Task: estimate the r²SCAN result for ordered Zr₀.₂₅Ti₀.₇₅B [#25].
Answer: volumetric mass density 5.076 g/cm3, mean nearest-neighbor separation 2.111 Å, length of lattice vector a 3.096 Å, lattice parameter b 3.348 Å, unit cell dimension c 8.776 Å and mean radius of the first coordination shell around the titanium site 2.393 Å

Task: estimate the HSE result for BaLaNaS₃ [#63].
Answer: volumetric mass density 3.993 g/cm3, mean nearest-neighbor separation 2.750 Å, length of lattice vector a 4.360 Å, lattice parameter b 13.90 Å, unit cell dimension c 10.85 Å and Na–neighbour distance averaged over the 4 closest atoms 2.607 Å

Q: What does r2SCAN+D3(BJ) give for PoSe₈Te₃ [#10]?
A: The volumetric mass density is 6.029 g/cm3, the mean nearest-neighbor separation is 2.823 Å, the length of lattice vector a is 6.865 Å, the lattice parameter b is 3.970 Å, the unit cell dimension c is 12.57 Å and the interaxial angle β in the conventional cell is 100.3 degrees.

Q: What does r²SCAN give for GaP₄Sb₃ [#6]?
A: The volumetric mass density is 4.411 g/cm3, the mean nearest-neighbor separation is 2.481 Å, the length of lattice vector a is 5.996 Å, the lattice parameter b is 3.811 Å, the unit cell dimension c is 9.289 Å and the interaxial angle β in the conventional cell is 97.51 degrees.

Q: What does r²SCAN give for HgBe3S2Te2 [P3m1]?
A: The volumetric mass density is 4.924 g/cm3, the mean nearest-neighbor separation is 2.323 Å, the length of lattice vector a is 3.473 Å, the unit cell dimension c is 17.66 Å and the mean distance between the beryllium site and the 4 closest atoms is 2.297 Å.

Task: estimate the r²SCAN result for FeNbTi [#74].
Answer: volumetric mass density 7.122 g/cm3, mean nearest-neighbor separation 2.528 Å, length of lattice vector a 5.196 Å, lattice parameter b 5.483 Å, unit cell dimension c 6.436 Å and mean distance between the titanium site and the 16 closest atoms 3.019 Å

Q: What does r²SCAN give for AgHg2TlTe4 [I-42m]?
A: The volumetric mass density is 7.177 g/cm3, the mean nearest-neighbor separation is 2.814 Å, the length of lattice vector a is 6.565 Å, the unit cell dimension c is 13.14 Å and the mean distance between the thallium site and the 4 closest atoms is 2.897 Å.

Task: estimate the r²SCAN result for AsO₈PTl₆ [#143].
Answer: volumetric mass density 7.298 g/cm3, mean nearest-neighbor separation 1.959 Å, length of lattice vector a 8.638 Å, unit cell dimension c 5.142 Å and P–neighbour distance averaged over the 4 closest atoms 1.550 Å

Q: What does GGA-PBEsol give for HfMn₂Pt₉ [#164]?
A: The volumetric mass density is 18.84 g/cm3, the mean nearest-neighbor separation is 2.750 Å, the length of lattice vector a is 5.536 Å, the unit cell dimension c is 6.787 Å and the mean distance between the hafnium site and the 12 closest atoms is 2.778 Å.

Task: estimate the HSE result for MgZn2CdTeSSe2 [Pm].
Answer: volumetric mass density 4.678 g/cm3, mean nearest-neighbor separation 2.490 Å, length of lattice vector a 7.259 Å, lattice parameter b 4.202 Å, unit cell dimension c 7.256 Å and interaxial angle β in the conventional cell 110.2 degrees

Q: What does r2SCAN+rVV10 give for MgSn2GeO4 [I4mm]?
A: The volumetric mass density is 5.235 g/cm3, the mean nearest-neighbor separation is 2.059 Å, the length of lattice vector a is 5.262 Å, the unit cell dimension c is 9.126 Å, the Sn–neighbour distance averaged over the 4 closest atoms is 2.185 Å and the Ge–neighbour distance averaged over the 4 closest atoms is 2.047 Å.

Task: estimate the r²SCAN result for GeI₆TlY [#149].
Answer: volumetric mass density 4.741 g/cm3, mean nearest-neighbor separation 3.067 Å, length of lattice vector a 7.762 Å, unit cell dimension c 7.567 Å and mean distance between the iodine site and the 2 closest atoms 3.023 Å

Q: What does r²SCAN give for BGaHfTi₂ [#123]?
A: The volumetric mass density is 7.239 g/cm3, the mean nearest-neighbor separation is 2.329 Å, the length of lattice vector a is 4.262 Å, the unit cell dimension c is 4.480 Å and the mean distance between the gallium site and the 12 closest atoms is 3.066 Å.

Q: What does r²SCAN give for PbSe₄Sr₃ [#47]?
A: The volumetric mass density is 5.335 g/cm3, the mean nearest-neighbor separation is 3.122 Å, the length of lattice vector a is 4.423 Å, the lattice parameter b is 6.246 Å, the unit cell dimension c is 8.854 Å and the mean distance between the strontium site and the 6 closest atoms is 3.127 Å.

Task: estimate the r²SCAN result for CGePb₂ [#122].
Answer: volumetric mass density 8.425 g/cm3, mean nearest-neighbor separation 2.438 Å, length of lattice vector a 5.884 Å, unit cell dimension c 11.37 Å and mean distance between the lead site and the 2 closest atoms 2.344 Å

Q: What does r²SCAN give for P₄Sc₃Y [#221]?
A: The volumetric mass density is 3.615 g/cm3, the mean nearest-neighbor separation is 2.713 Å, the length of lattice vector a is 5.426 Å, the Sc–neighbour distance averaged over the 6 closest atoms is 2.713 Å and the Y–neighbour distance averaged over the 6 closest atoms is 2.713 Å.